r²SCAN run on AgAl6Zn in Amm2, orthorhombic finished: field gradient Vzz (Ag) = -0.57 ×10²¹ V/m², field gradient's asymmetry (Ag) = 0.04, field gradient Vzz (Zn) = -0.35 ×10²¹ V/m², field gradient's asymmetry (Zn) = 0.99, quadrupole coupling size (Zn) = 1.03 MHz, highest NQR line (Zn) = 0.272 MHz
r²SCAN run on Hf2InZn2 in P4/mbm, tetragonal finished: field gradient Vzz (Hf) = 25.5 ×10²¹ V/m², field gradient's asymmetry (Hf) = 0.26, quadrupole coupling size (Hf) = 2078 MHz, highest NQR line (Hf) = 442 MHz, field gradient Vzz (Zn) = -2.34 ×10²¹ V/m², field gradient's asymmetry (Zn) = 0.69
r²SCAN run on NOP in P3_2, trigonal finished: field gradient Vzz (N) = 6.49 ×10²¹ V/m², field gradient's asymmetry (N) = 0.31, quadrupole coupling size (N) = 3.21 MHz, highest NQR line (N) = 2.66 MHz
r²SCAN run on Al8Fe4Np in I4/mmm, tetragonal finished: field gradient Vzz (Fe) = -3.45 ×10²¹ V/m², field gradient's asymmetry (Fe) = 0.20
r2SCAN+U run on AlO6Sr2W in I4/mmm, tetragonal finished: field gradient Vzz (Sr) = -1.89 ×10²¹ V/m², field gradient's asymmetry (Sr) = 0.00, quadrupole coupling size (Sr) = 13.9 MHz, highest NQR line (Sr) = 2.32 MHz, field gradient Vzz (Al) = 0.48 ×10²¹ V/m², field gradient's asymmetry (Al) = 0.00
r²SCAN run on Cu2S2SeTe in Cmc2_1, orthorhombic finished: field gradient Vzz (Se) = 43.5 ×10²¹ V/m², field gradient's asymmetry (Se) = 0.30, field gradient Vzz (S) = 14.5 ×10²¹ V/m², field gradient's asymmetry (S) = 0.20, quadrupole coupling size (S) = 24.3 MHz, highest NQR line (S) = 12.2 MHz
r2SCAN+rVV10 run on Ba2ClN in R-3m, rhombohedral finished: field gradient Vzz (Ba) = -0.43 ×10²¹ V/m², field gradient's asymmetry (Ba) = 0.00, quadrupole coupling size (Ba) = 2.44 MHz, highest NQR line (Ba) = 1.22 MHz, field gradient Vzz (N) = 0.89 ×10²¹ V/m², field gradient's asymmetry (N) = 0.00
r2SCAN+rVV10 run on CdIn4Sb4S in R3m finished: field gradient Vzz (Cd) = -5.01 ×10²¹ V/m², field gradient's asymmetry (Cd) = 0.00, field gradient Vzz (S) = 1.21 ×10²¹ V/m², field gradient's asymmetry (S) = 0.00, quadrupole coupling size (S) = 2.03 MHz, highest NQR line (S) = 1.01 MHz
r2SCAN+U run on Cl6NaNpTl in P-31c, trigonal finished: field gradient Vzz (Na) = 0.131 ×10²¹ V/m², field gradient's asymmetry (Na) = 0.00, quadrupole coupling size (Na) = 0.330 MHz, highest NQR line (Na) = 0.165 MHz, field gradient Vzz (Tl) = -1.08 ×10²¹ V/m², field gradient's asymmetry (Tl) = 0.00
r²SCAN run on AgIr2Y2 in Immm, orthorhombic finished: field gradient Vzz (Y) = -6.13 ×10²¹ V/m², field gradient's asymmetry (Y) = 0.60, field gradient Vzz (Ag) = 16.1 ×10²¹ V/m², field gradient's asymmetry (Ag) = 0.50
r²SCAN run on Ac2(CN2)Se2 in C2/m finished: field gradient Vzz (Ac) = 9.70 ×10²¹ V/m², field gradient's asymmetry (Ac) = 0.72, field gradient Vzz (C) = -4.26 ×10²¹ V/m², field gradient's asymmetry (C) = 0.04, field gradient Vzz (N) = 1.27 ×10²¹ V/m², field gradient's asymmetry (N) = 0.27
r²SCAN run on Mg2Pt9Zr in P4/mmm, tetragonal finished: field gradient Vzz (Mg) = 0.07 ×10²¹ V/m², field gradient's asymmetry (Mg) = 0.00, quadrupole coupling size (Mg) = 0.323 MHz, highest NQR line (Mg) = 0.097 MHz, field gradient Vzz (Zr) = -0.50 ×10²¹ V/m², field gradient's asymmetry (Zr) = 0.00
r²SCAN run on La2Pd4ZnSi3 in P-4m2 finished: field gradient Vzz (La) = -4.62 ×10²¹ V/m², field gradient's asymmetry (La) = 0.01, quadrupole coupling size (La) = 23.0 MHz, highest NQR line (La) = 4.94 MHz, field gradient Vzz (Zn) = 4.02 ×10²¹ V/m², field gradient's asymmetry (Zn) = 0.00
r²SCAN run on FeCo2 in Cmcm finished: field gradient Vzz (Fe) = 1.19 ×10²¹ V/m², field gradient's asymmetry (Fe) = 0.07
r²SCAN run on Ga3In2Sn in C2/c, monoclinic finished: field gradient Vzz (In) = 2.88 ×10²¹ V/m², field gradient's asymmetry (In) = 0.56, quadrupole coupling size (In) = 53.8 MHz, highest NQR line (In) = 8.73 MHz, field gradient Vzz (Sn) = 5.13 ×10²¹ V/m², field gradient's asymmetry (Sn) = 0.53
r²SCAN run on Ag2O7W2 in C2/m, monoclinic finished: field gradient Vzz (Ag) = -3.68 ×10²¹ V/m², field gradient's asymmetry (Ag) = 0.46, field gradient Vzz (W) = 24.3 ×10²¹ V/m², field gradient's asymmetry (W) = 0.47